Simulation summary

compound	symmetry	case	method	remark	result	observed
Cd2SeTe	P3m1, no. 156	biaxially strained by -1.5% in the (0001) plane	PET-MAD-S 1.6 (machine-learned potential)	without LO-TO splitting	top zone-centre optical mode 173 1/cm	-
V2Hf2S3Se5	-	2D form, fixed Hf2Sn2S3Se5 cell	DFT-LDA	-	DOS within ~0.2 eV of E_F 0.600 states/eV per atom; spin polarisation near the Fermi level 97.39 %; largest single-site spin moment (m_max) 1.276 Bohr magnetons	-
indium(II) sulfide	P63/mmc, no. 194	-	DFT (PBEsol)	doubtful	average electron speed at the Fermi level 7.425 10⁵ m/s	-
B4 magnesia	-	+2.25% (0001) biaxial strain, out-of-plane dimension fixed	HSE03	-	calculated lowest direct bandgap 4.418 eV	unstrained MgO (Fm-3m): band gap 7.8 eV (direct)